{"compound": "Cr2ZrCN2", "space_group": "I4mm", "system": "-2.4% biaxial strain in the (001) plane", "method": "PET-OMat-S (machine-learned potential)", "energy relative to the unstrained structure [meV per atom]": 15.10, "mean in-plane stress (negative in compression) [GPa]": -8.985}
{"compound": "Pb5AgLa", "space_group": "P4/mmm, #123", "system": "+1.5% biaxial strain in the (001) plane", "method": "PBE", "remark": "doubtful", "energy relative to the unstrained structure [meV per atom]": 1.024}
{"compound": "ZnMgHg2Cd6Te10", "space_group": "Pm, #6", "system": "+2% biaxial strain in the (001) plane", "method": "PET-MAD-S 1.6 (machine-learned potential)", "energy relative to the unstrained structure [meV per atom]": 5.608, "mean in-plane stress (negative in compression) [GPa]": 1.294}
{"compound": "ZrTiO4", "space_group": "Pc", "system": "-0.75% uniaxial strain along [100]", "method": "PBEsol", "energy relative to the unstrained structure [meV per atom]": 0.519, "σ_uniaxial (tensile > 0) [GPa]": -1.848}
{"compound": "Ge3Si3N8", "space_group": "Cc, #9", "system": "+3% biaxial strain in the (010) plane", "method": "PET-OMAD-S+D3(BJ) (machine-learned potential)", "energy relative to the unstrained structure [meV per atom]": 23.61, "mean in-plane stress (negative in compression) [GPa]": 10.89}
{"compound": "SnZn2GeO6", "space_group": "C2/m, #12", "system": "-1% uniaxial strain along [001]", "method": "rigid-ion Morse (force field)", "energy relative to the unstrained structure [meV per atom]": 0.957, "σ_uniaxial (tensile > 0) [GPa]": -2.689}
{"compound": "WSSe", "space_group": "P-3m1, #164", "system": "+2% biaxial strain in the (0001) plane", "method": "PBE+D3(BJ)", "energy relative to the unstrained structure [meV per atom]": 11.46, "mean in-plane stress (negative in compression) [GPa]": 4.956}
{"compound": "PbFI", "system": "2D sheet, -1.5% biaxial strain in its plane", "method": "PBE", "energy relative to the unstrained structure [meV per atom]": 2.846, "avg. in-plane σ2D (tension > 0) [N/m]": -0.915}